* MnAgO$_2$(100) slab (C2/m), 10.7 Å thick: PBEsol+DMFT (remark: not the ground state) largest paramagnetic-state d-shell local moment at long times 3.903 Bohr magnetons, maximum instantaneous local moment of a d shell 3.984 Bohr magnetons
* ZnSbTe$_2$Cl (C2/m): r2SCAN+SOC (remark: doubtful: it includes the strain energy of another functional's geometry) ΔH$_f$ -0.44 eV per atom
* NaLiTe (Pnma), (010) surface, 4.6 Å film: LDA γ$_{surf}$ 0.46 J m⁻²
* KNaLi2S2 (P4mm): r2SCAN unit cell dimension a 4.165 angstrom, c 6.852 angstrom